Calculated properties

compound & symmetry & case & functional & remark & result \\
\hline
VZr₂Hf₂N₅ & C2/m & - & PET-OMat-S (machine-learned potential) & - & average volume per atom 11.4 Å³ per atom \\
Zr₂Hf₂N₃(110) surface & C2/m & 9.2 Å film & HSE06 hybrid DFT & - & mean density of states in a window of roughly ±0.2 eV centred on EF 0.423 states/eV per atom \\
antiperovskite SnCa₃O & Pm3̄m & - & HISS & - & calculated largest energy gap near the Fermi level 0.715 eV; calculated occupied-unoccupied gap 0.715 eV \\
TaZr₂TiSe₈ & C2/m & - & MS-PBEl & - & mean density of states in a window of roughly ±0.4 eV centred on EF 0.345 states/eV per atom \\
AlZnCa₆ & C2/m & V_Zn⁰ center, 32-atom cell & HSE06 hybrid DFT & - & mean density of states in a window of roughly ±0.4 eV centred on EF 0.675 states/eV per atom \\
Cu₄U₃Ge₄ & C2/m & As_Ge center (6-fold site), 1 in 12 & DFT (PBEsol) & - & mean density of states in a window of roughly ±0.4 eV centred on EF 1.594 states/eV per atom; spin polarization near the Fermi level 75.25 %; total spin magnetic moment of the cell 22.15 Bohr magnetons; largest single-site spin moment (m_max) 2.059 Bohr magnetons \\
Ni₆LaSi₄ & P6̄m2 & V_Si⁰ center (9-fold site), 33-atom cell, from the pure elements & optPBE-vdW & doubtful: it includes the strain energy of another functional's geometry & formation energy E_f 2.59 eV \\
Sc₅MgN₆(010) surface & C2/m & 4.7 Å film & HISS & doubtful: it includes the strain energy of another functional's geometry & surface energy per unit area 3.44 J m-2 \\